Computed values

crystal  symmetry  case  functional  remark  electron affinity [eV]  experiment
rhombohedral SnBiSbTe₄  R3m  sheet, number of layers: 1  LDA  -  4.5  -
Li2BiNbO6  R-3  (11-20) surface, 5.1 Å film  LDA  -  5.8  -
BiSb3Se3Te3  Cm  sheet, 2 layers  rev-vdW-DF2  -  4.9  -
Bi2Sb2S3Te3  -  Ti substituting for Sb (6-fold site) in a sheet, 1 in 4  r2SCAN  doubtful  4.8  -
rhombohedral ordered AlP₀.₅As₀.₅(11-20)  R3m  t_film = 7.9 Å  HSE06@PBE  -  4.1  -
BiIr₂NbS₈  -  sheet  PBEsol  doubtful  5.6  -
BeGeAs2  R3m  (11-20) surface, 7.6 Å film  r2SCAN  -  4.8  -
cubic lead(II) telluride (PbTe)  Fm-3m  (110)-oriented surface, t_film = 9.0 Å  PBE  -  3.8  PbTe (cubic, Fm-3m): electron affinity 4.6 eV (298 K)
trigonal lutetium trifluoride (LuF₃)  P-3m1  (10-10)-oriented surface, t_film = 6.7 Å  revPBE  -  1.4  -
orthorhombic CsCNS(100)  Pnma  t_film = 4.1 Å  PBE  -  1.6  -
tetragonal Ag₂InGaSe₄(100)  I-4  t_film = 12.0 Å  PBE+D3  -  5.0  -
2H-tin(IV) sulfide  -  sheet, 4 layers thick  LDA  -  5.6  SnS2 (P-3m1): electron affinity 4.24 eV
3R-WS2  R3m  sheet, 1 layer  HSE06@PBE  -  3.4  -
hexagonal boron nitride (BN)  P-6m2  sheet, 4 layers thick  rev-vdW-DF2  doubtful  1.7  BN (cubic, F-43m): electron affinity -0.3 eV
ordered GaSe₀.₅S₀.₅  -  sheet  PBE  doubtful  3.9  -
carbon (C)  -  substitutional P dopant in a sheet, with 3.12% phosphorus  r2SCAN  -  4.1  -
B3 magnesia(110)  -  t_film = 9.6 Å  HSE06@PBE  -  2.3  MgO (Fm-3m): electron affinity 0.85 eV
vacancy-ordered double perovskite rubidium hexabromostannate(IV)  Fm-3m  (111)-oriented surface, t_film = 12.7 Å  PBE  -  4.9  -
indium(III) nitride (InN)  -  (11-20)-oriented surface, t_film = 7.0 Å  PBE+D4  -  4.8  InN (P63mc): electron affinity 5.8 eV
rhombohedral Mg₂Sn₂As₃(11-20)  R3m  t_film = 8.1 Å  r2SCAN  -  3.7  -
hexagonal Ti₂PBr(11-20)  P-6m2  t_film = 5.0 Å  PBE  -  4.2  -
tetragonal ordered Mg₀.₇₅Zn₀.₂₅O(110)  P4/mmm  t_film = 6.4 Å  HSE06  -  2.1  -
LiO4I  I41/a  sheet, 2 layers  PBE+D3(BJ)  -  6.4  -
rhombohedral Cd₂AsPSe₆  R3  sheet, number of layers: 1  HSE06@PBE  doubtful  4.5  -